Calculated properties

- amorphous In-Zn-O with In:Zn = 1:2, O atom (bonded to 4 Zn; 3.09 Å from the defect) at an O vacancy (charge 0; the missing O was bonded to 1 In and 3 Zn; nearest metals Zn at 1.6 Å, In at 1.6 Å, Zn at 2.2 Å, Zn at 2.8 Å and In at 3.3 Å): LAK on r2SCAN geometries (remark: such values missed their lab check; a learned potential made the glass; it may ionize in a larger cell) ¹⁷O NMR quadrupolar coupling parameter C_Q 1.29 MHz
- ceria (CeO2) [Fm-3m], interstitial Pd: DD-RSH-CAM (remark: a lower state may be missing; less sure for a partly filled d or f shell; r2SCAN misplaces the host's 4f levels; this method missed its lab check) transition level (4+/2+) above E<sub>v</sub> 1.59 eV, transition level (4+/2+) below E<sub>c</sub> 3.55 eV, double donor level (2+/1+) above E<sub>v</sub> 2.61 eV, double donor level (2+/1+) below E<sub>c</sub> 2.53 eV, donor level (1+/0) above E<sub>v</sub> 3.29 eV, donor level (1+/0) below E<sub>c</sub> 1.84 eV
- tetragonal PbTiO<sub>3</sub> [P4mm, #99], molybdenum-on-lead substitution: DD-RSH-CAM (remark: less sure for a partly filled d or f shell) double donor level (2+/1+) above E<sub>v</sub> 2.17 eV, double donor level (2+/1+) below E<sub>c</sub> 1.69 eV
- CH<sub>3</sub>C(CH<sub>2</sub>)CH<sub>3</sub>* → CH<sub>3</sub>C(CH<sub>2</sub>)CH<sub>2</sub>* + H* on Hf/N-terminated HfN(100): RPBE//rev-vdW-DF2 (remark: not checked against measurements) reaction energy with each species adsorbed separately -0.62 eV
- unsupported 10-cation-layer (111) slab cleaved from ferroelectric o-Hf<sub>0.5</sub>Zr<sub>0.5</sub>O<sub>2</sub> (Pca21), polar axis: c, ordering: alternate Hf and Zr planes, cell area: 45 Å², adsorbed per face: 4 H<sub>2</sub>O/cell, positive-to-negative face transfer: 1 H⁺/cell: one-shot HSE06 on r2SCAN+rVV10 orbitals and geometries (remark: not checked against measurements; some molecules are loosely bound and turn easily; sensitive to the arrangement of H; the k-mesh can miss a band edge) ionization potential (IP) on the positive-polarization side 6.50 eV, IP (P⁻ surface) 5.65 eV, electron affinity (positive polarization face) 1.36 eV, electron affinity of the negative polar surface 0.51 eV, theoretical bandgap energy (counting any surface states) 5.1 eV
- Co(0001) (clean surface), surface Co atom (bonded to 9 Co, and to C of the adsorbate; level with the adsorbate-free surface's top heavy atom; one of 2 alike) beside intact adsorbed C2H4, θ = 1.19 nm⁻²: r2SCAN ΔSCF on r2SCAN+rVV10 geometries (remark: about the mean of a spin-split line) ΔE<sub>B</sub>(Co 2p3/2) relative to the substrate line -0.08 eV, initial-state component of the Co 2p3/2 binding energy shift with respect to the substrate line -0.16 eV, final-state contribution to the Co 2p3/2 core-level shift relative to the substrate peak 0.08 eV
- α-Ga<sub>2</sub>O<sub>3</sub> (R-3c) doped with Al on 3.12% of the Ga sites (1.3×10²¹ cm⁻³), non-SOC calculation, ordered array of neutral impurities, host at its undoped r2SCAN lattice constants: LAK on r2SCAN geometries (remark: not checked against measurements) doped-to-undoped conduction band velocity ratio at the filling level for one electron per dopant, corrected for supercell band folding 0.99, Bloch spectral weight of the unfolded CB where E<sub>F</sub> would lie if each dopant donated one electron 99 %, proportion of conduction-band wavefunction weight on Al sites at E<sub>F</sub> assuming one electron per dopant 0.4 %, projection of the pristine host conduction band onto the atom the dopant replaces, at the Fermi energy assuming one electron per dopant 1.7 %
- Os<sub>2</sub>Al<sub>3</sub> [I4/mmm, #139], isolated [100] nanowire with a diameter of 0.75 nm, made, 10 atoms per unit cell, composition Al<sub>6</sub>Os<sub>4</sub>, T = 300 K, transport along the wire axis: PBEsol on rescaled r2SCAN geometries (remark: not checked against measurements; functionals differ widely on its moments) conductance in the ballistic limit (Fermi energy shifted by -0.2 eV) 5.76 G₀, conductance in the ballistic limit (Fermi energy shifted by -0.1 eV) 4.68 G₀, conductance in the ballistic limit (Fermi energy shifted by +0.1 eV) 5.24 G₀, conductance in the ballistic limit (Fermi energy shifted by +0.2 eV) 5.63 G₀
- N-covered Nb(110) at a coverage of 9.8 N atoms/nm², starting from the clean surface, removal of one surface atom as Nb(g), simulation cell with a 0.92 nm² cross-section parallel to the surface: r2SCAN+rVV10 (remark: not checked against measurements; a rebuilt layer, which a real surface needn't reach; an upper bound) ΔE<sub>rem</sub> (minimum over sites found, any ligands supplied by the surface) 7.35 eV
- aqueous conversion of [MoO(C6H4O2)(OH)(H2O)] (distorted trigonal bipyramidal, doublet, ligand bound by 2 phenolic O) to [MoO(C6H4O2)(OH)(H2O)2] (octahedral, doublet, ligand bound by 2 phenolic O), balanced by liquid water; ligand, in any protonation state: catecholate: PBE0-D3(BJ)/SMD//B3LYP-D4 with no outer waters (remark: not checked against measurements) standard Gibbs energy difference (products − reactants) at 25 °C 10.3 kJ/mol
- a-LaAlO<sub>3</sub>, reaction La-O + CH3OH → La-OCH3 + H-O of one molecule with one La-O bond, attack at La in 6-fold O coordination, breaking a typical 2.68 Å bond to O, which has 1 Al and 3 La nearest neighbors and bond angles of 92°, 100° and 141° with that bond: r2SCAN+rVV10 (remark: a learned potential made the glass; the attacked bond doesn't fully break) theoretical HOMO–LUMO gap of the transition-state cell at Γ 3.85 eV, theoretical Γ-point electronic gap of the cell in the reaction's final state 3.83 eV
- amorphous Si<sub>3</sub>N<sub>4</sub> slab terminated by NH<sub>2</sub> (4.3 nm⁻²) and NH (4.3 nm⁻²), C atom (in a molecule with no bond to the surface; bonded to 3 H and C) of intact adsorbed acetic acid, θ = 0.86 nm⁻²: r2SCAN+rVV10 (remark: one small patch, and a learned potential made the glass; the surface is metastable, as it has a lower form) internuclear distance of the carbon-hydrogen bond 1.09 Å, internuclear distance of the carbon-carbon bond 1.51 Å, height h above the top non-H atom of the adsorbate-free slab 0.6 Å